Calculated properties

At the AM05 level, tetragonal RbLiHgTe2 [I-4m2] shows a volume of 32 Å³ per atom. At the GGA-PBEsol level, rhombohedral Sc2SbSe [R-3m] (on the lattice of Sc2SbTe) shows an elastic constant C13 of 30.91 GPa, an elastic constant C33 of 87.31 GPa, an elastic constant C44 of 41.12 GPa, a Poisson's ratio (Hill average) of 0.212, a longitudinal speed of sound in a polycrystal of 4.361 km/s and a transverse speed of sound in a polycrystal of 2.637 km/s. According to r²SCAN, TaCr2MnO8 [Cm] has a computed band gap of 0.0 eV. According to SevenNet-l3i5 (machine-learned potential), rhombohedral ZrV2NiSi2 [R-3m] (remark: doubtful: it relaxed to a cell whose proportions differ from the given one's by over 8%) has a volume of 16 Å³ per atom.